amorphous phase of InGaZnO₄ (3 K/ps quench), Ga atom (bonded to 4 O; to 5 O without the defect; 1.98 Å from the defect) at an O vacancy (charge +2; the missing O was bonded to 1 Ga and 2 Zn; nearest metals Ga at 2.0 Å, Zn at 2.1 Å, Zn at 2.7 Å, Ga at 3.1 Å and Ga at 3.1 Å) by LAK on r2SCAN geometries (remark: such values missed their lab check; a learned potential made the glass; the structure isn't a minimum in HSE06; includes a lasting rearrangement of the glass) -> ⁷¹Ga NMR quadrupolar coupling parameter C_Q 29.0 MHz